Calculations on the gas-phase reaction Hf(N(CH3)2)3Cp → HfH(N(CH3)2)2Cp + CH3NCH2 with r2SCAN-D4//PBE0-D3(BJ) (remark: not checked against measurements) yield a reaction enthalpy at 298 K of 184.4 kJ/mol.

Calculations on wurtzite CdS, 180° domain wall, (10-10) wall plane (zigzag inversion domain wall, IDB* model) with RPA@r2SCAN on r2SCAN+rVV10 geometries (remark: not checked against measurements; in a short cell, with convergence untested) yield a wall energy of 115 mJ/m² and a barrier for the whole wall to move one step of 184.0 mJ/m².

With r2SCAN+rVV10//rev-vdW-DF2, we obtain for C4* (star) → CCC* + C* on Mo(321) (star-C4: three bare carbon atoms around a fourth) (remark: the same calculation in rev-vdW-DF2 missed its lab check) an activation barrier from the adsorbed reactant of 0.29 eV.

Calculations on a Zn atom (bonded to 4 O; 2.86 Å from the defect) at interstitial H (charge -1; as H on metal; nearest metals Zn at 1.8 Å, In at 1.9 Å, Zn at 2.9 Å, Ga at 3.0 Å and Zn at 3.2 Å) in non-crystalline In–Ga–Zn oxide with [In]:[Ga]:[Zn] = 1:1:2 with LAK on r2SCAN geometries (remark: such values missed their lab check; a learned potential made the glass; usually not the lowest form at this charge) yield a quadrupole coupling C_Q of ⁶⁷Zn of -22.8 MHz.

With CCSD(T)//ωB97X-D3(BJ), we obtain for the process ScH2(NH2)(g) + e⁻ → ScH(NH2)(g) + H⁺(g) + 2e⁻ (remark: not checked against measurements) a thermochemical threshold energy at 0 K of 16.80 eV.

Calculations on an O atom (neighbours Ga at 1.88 Å (which has 4 O), Ga at 2.01 Å (5 O), Zn at 2.08 Å (5 O), In at 2.19 Å (6 O)) in InGaZnO4 (amorphous) (quenched sample no. 6, free of defects, convolved with a 1 eV broadening function, energies calibrated on the observed peak of ZnO) with r2SCAN with a full core hole (remark: not checked against measurements; a learned potential made the glass) yield a peak cross-section of the O K-edge absorption (1st of 2 peaks) of 1.12 Mb and a peak cross-section of the O K-edge absorption (2nd of 2 peaks) of 0.71 Mb.

With PBEsol ΔSCF on r2SCAN+rVV10 geometries, we obtain for a C atom (bonded to 3 C) of intact adsorbed Pt(MeCp)Me3 on clean Si(100)-p(2×2) with buckled dimers (surface coverage 0.85 nm⁻²) (remark: not checked against measurements; partly dissociated, with a bond stretched by over 18%; at best metastable, as a reacted form is lower; less sure, as electrons probably drifted into a level that the hole pulls down) a core-level C 1s binding-energy shift (relative to C bonded to 3 C and Pt in gaseous Pt(MeCp)Me3) of -1.13 eV.

With HSE06, we obtain for an O vacancy (charge +1; the missing O was bonded to 2 Ga and 1 Zn; nearest metals Ga at 1.8 Å, Ga at 2.0 Å, Zn at 2.6 Å, Zn at 3.0 Å and Zn at 3.4 Å) in a-Ga-Zn-O (cation ratio Ga:Zn = 1:5) (remark: not checked against measurements; a learned potential made the glass) an energy relative to the mean of the two neighbouring charge states (positive if this form is never stable) of 0.51 eV.

Calculations on interstitial Zn in 3C-SiC in F-43m with r2SCAN yield a Bader charge of the Zn atom (defect charge +2) of 0.86 e.

Calculations on the reaction GeH4 → GeH3* + H* (with the H going to the surface's N or O, opening one of the surface's Si-N bonds) on amorphous Si2N2O with 1.7 NH2, 3.4 OH and 3.4 NH per nm² (1.18 nm² cell, gas at 10 Pa) with transition-state theory on ωB97M-V//r2SCAN+rVV10 (remark: r2SCAN+rVV10 missed its lab check on sticking probabilities; an unconfirmed saddle; its edge-sharing tetrahedra may be unusually reactive; one patch of a glass that a learned potential made; the product can fall back, so it assumes a further step that takes 1 s; the slab has a lower form; with estimated vibrations) yield a log10 of the net rate per site in s⁻¹, ignoring competing reactions (150 °C) of -17.5, a log10 of the net rate per site in s⁻¹, ignoring competing reactions (250 °C) of -14.0, a log10 of the net rate per site in s⁻¹, ignoring competing reactions (350 °C) of -11.8 and a log10 of the net rate per site in s⁻¹, ignoring competing reactions (450 °C) of -11.7.

With optB88-vdW//rev-vdW-DF2, we obtain for the reaction Rh(C2H5)Cl2* → Rh(C2H4)Cl2* + H* on Al/Rh-terminated RhAl(110) (remark: the same calculation in rev-vdW-DF2 missed its lab check) an activation barrier from the adsorbed reactant of 0.95 eV.

With scalar-relativistic Hartree-Fock, we obtain for an isolated pair of neutral Si and Sn atoms (lowest electronic state found, spin-unrestricted) (remark: unlike r2SCAN's) a net number of unpaired spins (1.8 Å apart) of 2.

With r2SCAN+rVV10, we obtain for wurtzite MgTe, 180° domain wall, (10-10) wall plane (IDB* model of the zigzag inversion domain boundary, ε_11 = ε_22 = +3% (3 = polar axis)) (remark: not checked against measurements) a wall energy of 53.8 mJ/m², a barrier for the whole wall to move one step of 123.2 mJ/m² and a change in polarization across the wall of 80.0 μC/cm².

Calculations on substitutional W on the Ga site (W_Ga) in zinc-blende gallium(III) phosphide in F-43m (net spin moment: 1 μB for charge 0, 0 μB for charge -1) with HISS (remark: such values missed their lab check) yield a relaxation energy (charge 0, from the geometry of charge -1) of 0.09 eV, a Huang Rhys factor (charge 0, from the geometry of charge -1) of 3.1, an effective phonon energy (charge 0, along the 0/-1 configuration coordinate) of 25 meV, a relaxation energy (charge -1, from the geometry of charge 0) of 0.09 eV, a Huang Rhys factor (charge -1, from the geometry of charge 0) of 3.1 and an effective phonon energy (charge -1, along the 0/-1 configuration coordinate) of 25 meV.

Calculations on the HF-mediated splitting of the Y–O bond in the Y(OH)2(H2O)-OSi(OH)3 cluster model of yttrium silicate in aqueous media (pathway with the entering group first bound to the metal, at 1 M etchant with 3 more explicit waters) with ωB97M-V/SMD//B3LYP-D4 (remark: this method missed its lab check; the metal has fewer neighbors than in many solids, so may react far more easily than its film; the metal may hold too few waters; ωB97M-V's barriers on metals are below measured ones; forms with a further bridge, which can be much lower, were left out) yield a gas-phase electronic part of the Gibbs energy barrier at 25 °C of -9.8 kJ/mol, a continuum solvation part of the Gibbs energy barrier at 25 °C of 53.8 kJ/mol, a zero-point part of the Gibbs energy barrier at 25 °C of -1.6 kJ/mol, a thermal enthalpy part of the Gibbs energy barrier at 25 °C of -5.0 kJ/mol and an entropic (-TΔS) part of the Gibbs energy barrier at 25 °C of 8.8 kJ/mol.

Calculations on Si0.5Ge0.5(100)-(2×1), one H per dimer atom, with 0.8 H per nm² then replaced by Br (periodic surface cell, 1.23 nm² in area) with r2SCAN+rVV10 (remark: one random arrangement of the alloy) yield a number of broken back bonds in the cell of 0.0.

With r2SCAN, we obtain for the Nb adatom on Si-terminated C40 NbSi2(10-10) (top atoms shifted to the lowest form found in the cut's own cell) (remark: this method missed its lab check on pure metals' adatoms; its lowest form is Nb on Si's site plus Si adatom; a lower path may exist; uses lower magnetic states in which it wasn't relaxed) a migration barrier (across [010]) of 1.97 eV, an activation energy of diffusion, formation plus migration (across [010], stoichiometric crystal at 300 °C) of 3.48 eV and a saddle-point energy relative to the unreconstructed defect (across [010]) of 1.52 eV.

With RPBE on rescaled r2SCAN geometries, we obtain for an interstitial N atom (N_i) in Pt (platinum) in Fm-3m (energetically preferred site, N with 4 neighboring Pt, referenced to N2 gas) (remark: the same calculation in r2SCAN missed its lab check on heats of solution; run without spin, though r2SCAN would give the crystal moments) a solution energy (without zero-point energy) of 2.29 eV and a solution energy (with zero-point energy from r2SCAN) of 2.34 eV.

With transition-state theory on HSE06-D3(BJ)//r2SCAN+rVV10, we obtain for the reaction O-H* + butanal → O-(butanal·H)* on OH-terminated amorphous Al2O3 (7.2 OH nm⁻²) (1.11 nm² periodic slab, gas held at 10 Pa) (remark: r2SCAN+rVV10 missed its lab check on sticking probabilities; includes a surface proton's move; one patch of a glass that a learned potential made; other bonds change too; the product can fall back, so it assumes a further step that takes 1 s; the slab has a lower form; with estimated vibrations) a log10 of the net rate per site in s⁻¹, ignoring competing reactions (150 °C) of -12.1, a log10 of the net rate per site in s⁻¹, ignoring competing reactions (250 °C) of -12.6, a log10 of the net rate per site in s⁻¹, ignoring competing reactions (350 °C) of -13.0 and a log10 of the net rate per site in s⁻¹, ignoring competing reactions (450 °C) of -13.2.

Calculations on an O atom (bonded to 1 In and 2 Ga at 1.83 to 2.27 Å) in non-crystalline In–Ga–Zn oxide with [In]:[Ga]:[Zn] = 2:2:1 (quenched, defect-free, sample ID 8) with r2SCAN with semicore states (remark: such values missed their lab check; a learned potential made the glass) yield a quadrupole coupling C_Q of ¹⁷O of 4.80 MHz.

With r2SCAN, we obtain for substitutional Cr on the La site (Cr_La) in A-type lanthanum(III) oxide a Bader charge of the Cr atom (defect charge +3) of 2.19 e, a Bader charge of the Cr atom (defect charge +2) of 2.10 e, a Bader charge of the Cr atom (defect charge +1) of 1.96 e, a Bader charge of the Cr atom (defect charge 0) of 1.76 e, a Bader charge of the Cr atom (defect charge -1) of 1.36 e and a Bader charge of the Cr atom (defect charge -2) of 0.99 e.

With r2SCAN, we obtain for c-Ge (Fd-3m) at a substitutional As doping level of 3.4×10²⁰ cm⁻³ (atomic fraction 0.781%) (neutral dopants in a periodic supercell, undoped r2SCAN lattice parameters, without SOC, CBM taken at L) (remark: the same calculation in HSE06 missed its lab check; the band edge that is followed isn't the host's outermost in this method) a calculated change in the band gap on doping (between the host-like band edges) of -0.023 eV.

With LAK on r2SCAN geometries, we obtain for an In atom (bonded to 5 O; 3.26 Å from the defect) at interstitial H (charge -1; as H on metal; nearest metals Ga at 1.6 Å, Ga at 2.9 Å, Ga at 3.1 Å, In at 3.2 Å and In at 3.2 Å) in non-crystalline In–Ga–Zn oxide with [In]:[Ga]:[Zn] = 1:4:1 (remark: such values missed their lab check, which had only other elements; a learned potential made the glass; usually not the lowest form at this charge; includes a lasting rearrangement of the glass) a quadrupole coupling C_Q of ¹¹⁵In of 148 MHz.

With rev-vdW-DF2 on r2SCAN+rVV10 geometries, we obtain for single Nb atom on suspended 1H-MoS2 monolayer with a 21.8° 5-7 tilt grain boundary having Mo-Mo bonds (remark: not checked against measurements; leaving the opening costs more) a barrier to pass through the sheet from where it lands of 1.07 eV.